Computed values

cubic NiAl(110) on a tetragonal ThOTe(001) substrate by r2SCAN+rVV10 (remark: this method failed a lab check: work of separation) → ideal work of separation (W_sep) 0.569 J/m^2
P21/c Sr2B2O5(001) on P63/mmc WS2(0001) by r2SCAN+rVV10 → ideal work of separation (W_sep) 0.364 J/m^2, shortest nearest-neighbor distance across the interface 3.03 Å, interface dipole Δ -0.371 eV
cubic SrN2O6(100) on a cubic AlAs(100) substrate by r2SCAN+rVV10 → ideal work of separation (W_sep) 0.970 J/m^2, shortest nearest-neighbor distance across the interface 1.88 Å, interface dipole Δ -1.58 eV
triclinic In4Sn3O12(01-1) on a trigonal ZrS2(0001) substrate by r2SCAN+rVV10 → ideal work of separation (W_sep) 0.718 J/m^2, shortest nearest-neighbor distance across the interface 1.94 Å, interface dipole Δ 0.133 eV
P63/mmc Nd(0001) on Cmcm NaAlF4(010) by r2SCAN+rVV10 (remark: this method failed a lab check: work of separation) → ideal work of separation (W_sep) 0.330 J/m^2
F-43m CdSe(110) on Fd-3m Gd2Sn2O7(110) by r2SCAN+rVV10 → ideal work of separation (W_sep) 0.506 J/m^2, shortest nearest-neighbor distance across the interface 2.18 Å, interface dipole Δ 0.400 eV
hexagonal SrAs(10-10) on a zinc-blende ZnTe(110) substrate by r2SCAN+rVV10 → ideal work of separation (W_sep) 0.804 J/m^2, shortest nearest-neighbor distance across the interface 2.43 Å, interface dipole Δ -1.27 eV
hcp Tl(0001) on a trigonal Ti3O(0001) substrate by r2SCAN+rVV10 → ideal work of separation (W_sep) 2.29 J/m^2, shortest nearest-neighbor distance across the interface 2.83 Å, Φ(Tl) − Φ(Ti3O) -0.880 eV
orthorhombic InGaN2(100) [wurtzite (11-20)] on a cubic ZnAl2O4(100) substrate by r2SCAN+rVV10 → ideal work of separation (W_sep) 3.12 J/m^2, shortest nearest-neighbor distance across the interface 1.86 Å, interface dipole Δ -0.836 eV
SiO2(001) (P41212) on a rhombohedral CaCN2(01-12) substrate by r2SCAN+rVV10 → ideal work of separation (W_sep) 1.00 J/m^2, shortest nearest-neighbor distance across the interface 1.75 Å, interface dipole Δ 1.53 eV
hexagonal BN(0001) on a tetragonal CuGaSe2(101) substrate by r2SCAN+rVV10 → ideal work of separation (W_sep) 0.237 J/m^2, shortest nearest-neighbor distance across the interface 3.14 Å, interface dipole Δ -0.220 eV
tetragonal AlInAs2(100) [zincblende (110)] on an orthorhombic Gd3NbO7(100) substrate by r2SCAN+rVV10 → ideal work of separation (W_sep) 1.60 J/m^2, shortest nearest-neighbor distance across the interface 1.76 Å, interface dipole Δ 2.31 eV
orthorhombic CuTe(001) on a trigonal CaCd2Sb2(0001) substrate by r2SCAN+rVV10 (remark: this method failed a lab check: work of separation) → ideal work of separation (W_sep) 0.463 J/m^2
Al(111) on CaF2(111) (fluorite structure) by r2SCAN+rVV10 (remark: this method failed a lab check: a work of adhesion's change between two substrates) → separation work 0.350 J/m^2, adhesion energy W_ad (capped at twice the metal's surface energy) 0.355 J/m^2, equilibrium contact angle 131 °
monoclinic Hf2Te(001) on a tetragonal HfH2(101) substrate by r2SCAN+rVV10 → ideal work of separation (W_sep) 1.33 J/m^2, shortest nearest-neighbor distance across the interface 2.08 Å, Φ(Hf2Te) − Φ(HfH2) -0.350 eV
cubic Sc3InN(100) on a monoclinic As2Te3(201) substrate by r2SCAN+rVV10 (remark: this method failed a lab check: work of separation) → ideal work of separation (W_sep) 2.20 J/m^2
cubic CaF2(110) on an orthorhombic Au2O3(010) substrate, fit 2 by r2SCAN+rVV10 → ideal work of separation (W_sep) 1.40 J/m^2, shortest nearest-neighbor distance across the interface 2.04 Å, interface dipole Δ -1.32 eV
rock-salt KH(110) on a cubic BaSnO3(110) substrate, fit 4 by r2SCAN+rVV10 → ideal work of separation (W_sep) 0.951 J/m^2, shortest nearest-neighbor distance across the interface 2.59 Å, interface dipole Δ -0.915 eV
hexagonal TaSi2(0001) on a fcc Pt(111) substrate by r2SCAN+rVV10 → ideal work of separation (W_sep) 5.43 J/m^2, shortest nearest-neighbor distance across the interface 2.33 Å, Φ(TaSi2) − Φ(Pt) -1.55 eV
hexagonal MoS2(0001) on a rhombohedral Al4C3(0001) substrate, fit 2 by r2SCAN+rVV10 → ideal work of separation (W_sep) 0.444 J/m^2, shortest nearest-neighbor distance across the interface 3.04 Å, interface dipole Δ 1.11 eV
orthorhombic ZnSiN2(010) on a cubic Si(110) substrate by r2SCAN+rVV10 → ideal work of separation (W_sep) 2.55 J/m^2, shortest nearest-neighbor distance across the interface 1.78 Å, interface dipole Δ -0.516 eV
rhombohedral Sb2TeSe2(0001) on a cubic BaSnO3(100) substrate by r2SCAN+rVV10 → ideal work of separation (W_sep) 0.444 J/m^2, shortest nearest-neighbor distance across the interface 3.12 Å
cubic Ir(111) on a cubic NiAl(110) substrate, fit 3 by r2SCAN+rVV10 → ideal work of separation (W_sep) 4.48 J/m^2, shortest nearest-neighbor distance across the interface 2.41 Å, Φ(Ir) − Φ(NiAl) 0.710 eV
hexagonal Mg(0001) on a NaCl-type TbTe(100) substrate by r2SCAN+rVV10 → ideal work of separation (W_sep) 0.677 J/m^2, shortest nearest-neighbor distance across the interface 3.01 Å, Φ(Mg) − Φ(TbTe) 0.556 eV
trigonal SrMg2N2(10-11) on a rhombohedral Al2O3(01-12) substrate, fit 2 by r2SCAN+rVV10 → ideal work of separation (W_sep) 1.40 J/m^2, shortest nearest-neighbor distance across the interface 1.92 Å, interface dipole Δ -1.59 eV
cubic ScS(100) on an orthorhombic ZrGeTe4(010) substrate by r2SCAN+rVV10 (remark: this method failed a lab check: work of separation) → ideal work of separation (W_sep) 0.587 J/m^2
tetragonal Zr3Si(100) on an orthorhombic Cr3C2(001) substrate by r2SCAN+rVV10 → ideal work of separation (W_sep) 4.28 J/m^2, shortest nearest-neighbor distance across the interface 2.32 Å, Φ(Zr3Si) − Φ(Cr3C2) -1.08 eV
orthorhombic SiSe2(100) on a cubic MgAl2O4(111) substrate, fit 2 by r2SCAN+rVV10 → ideal work of separation (W_sep) 0.486 J/m^2, shortest nearest-neighbor distance across the interface 2.45 Å, interface dipole Δ 0.237 eV
CuZn(110) in contact with BeAl2O4(100) by r2SCAN+rVV10 (remark: this method failed a lab check: a work of adhesion's change between two substrates) → separation work 1.59 J/m^2, adhesion energy W_ad (capped at twice the metal's surface energy) 1.59 J/m^2, equilibrium contact angle 90.9 °
chalcopyrite CaGeN2(001) on a cubic SrTiO3(100) substrate by r2SCAN+rVV10 → ideal work of separation (W_sep) 2.30 J/m^2, shortest nearest-neighbor distance across the interface 1.79 Å, interface dipole Δ 0.0872 eV
1:2 ordered perovskite Ba3MgNb2O9(0001) on an α-CdP2(110) substrate by r2SCAN+rVV10 → ideal work of separation (W_sep) 0.969 J/m^2, shortest nearest-neighbor distance across the interface 2.16 Å, interface dipole Δ -2.09 eV
Re(0001) in contact with Sr-terminated SrHfO3(101) by r2SCAN+rVV10 (remark: this method failed a lab check: a work of adhesion's change between two substrates) → separation work 1.20 J/m^2, adhesion energy W_ad (capped at twice the metal's surface energy) 1.20 J/m^2, equilibrium contact angle 129 °